DFT results

reaction Ti(N(CH3)2)4* → Ti(CH3NCH2)(N(CH3)2)3* + H* on Si-terminated C54-TiSi2(111) precovered with 8.8 Cl per nm², 1.82 nm² cell by rev-vdW-DF2 (remark: the layer has a lower arrangement that the search missed; the surface itself rearranges; the layer rearranges into a higher form than its reference, and a lower one may exist; may include a further rebuilding of the surface) -> r(C···H) of the scissile bond in the transition structure 1.67 Å, imaginary frequency of the transition state (magnitude, rigid slab) 604 cm⁻¹, net charge on the adsorbate at the saddle point (Bader partitioning) -0.46 e, zero-point energy contribution to the forward activation barrier -0.02 eV
reaction Rh(cod)(Cp)* + O* → Rh(cyclo[CH2CH2CHCHCH2CHCHCH])(Cp)* + OH* on Rh(100), cod: 1,5-cyclooctadiene by rev-vdW-DF2 (remark: a lower path, on which other bonds change too, may exist) -> r(C···H) of the scissile bond in the transition structure 1.53 Å, H···O distance in the TS geometry (bond making) 1.13 Å, imaginary frequency of the transition state (magnitude, rigid slab) 1019 cm⁻¹, net charge on the adsorbate at the saddle point (Bader partitioning) -0.55 e, zero-point energy contribution to the forward activation barrier -0.18 eV